crystal; case; functional; remark; net Al growth per cycle (400 °C) [atoms/nm²]; net Ni growth per cycle (400 °C) [atoms/nm²]
thermal ABC-type ALD of NiAl (A = Ni(CO)4, B = AlCl3, C = H2) on Al-terminated NiAl(100); doses: 10 Pa for 2 s then 100 Pa for 10 s then 100 Pa for 10 s, with 5 s purges; a mean-field microkinetic model on optB88-vdW//rev-vdW-DF2 (worse than guessing on published processes); "this model missed its lab check; growth from the precursor alone may be false; the model has no sink for the precursor's carbon, so any that stays limits growth; saturation is unsure, as dense layers rebuild the surface; unlimited, CVD-like growth from an endless supply of gas, off the film's composition; not yet steady"; 0.97; 86